TlCdSbBr6 (space group P312), (11-20) surface plane, d_slab = 3.6 Å | HLE16 | valence band maximum below the vacuum level: 8.2 eV
silver(I) sulfite (space group P21/c), (001) surface plane, d_slab = 14.1 Å | WC | valence band maximum below the vacuum level: 5.9 eV
ZnVO3 (space group P-1), (001) surface plane, d_slab = 15.0 Å | vdW-DF-C09 | valence band maximum below the vacuum level: 4.3 eV
MgCd2Cl6 (space group C2/m), atomically thin sheet, thickness of 3 layers | r2SCAN+D3(BJ) | valence band maximum below the vacuum level: 8.3 eV
PbCuF4 (space group C2/m), (100) surface plane, d_slab = 11.7 Å | DFT-PBEsol | valence band maximum below the vacuum level: 6.5 eV
InGaSb2 (space group Pmc21), (110) surface, 15.4 Å film | DFT-r2SCAN | valence band maximum below the vacuum level: 4.7 eV
strontium dioxide (space group C2/c), (010) surface plane, d_slab = 3.8 Å | mBEEF | valence band maximum below the vacuum level: 4.9 eV
InAl3BAs5 (space group R3m), (11-20) surface plane, d_slab = 5.9 Å | r2SCAN+D3(BJ)-ATM | valence band maximum below the vacuum level: 4.8 eV
ordered Mg0.5Cd0.25Zn0.25O (space group I-42m), (100) surface plane, d_slab = 7.1 Å | DFT (LDA) | valence band maximum below the vacuum level: 6.3 eV
BiAsS3 (space group Pnma), (010) surface plane, d_slab = 5.7 Å | DFT-r2SCAN | valence band maximum below the vacuum level: 5.8 eV
lutetium cobalt oxide perovskite (space group Pnma), (100) surface plane, d_slab = 10.8 Å | DFT-r2SCAN | valence band maximum below the vacuum level: 5.4 eV
Fr2SnI4 (space group I4/mmm), (100) surface, 6.1 Å film | MS0 | valence band maximum below the vacuum level: 4.8 eV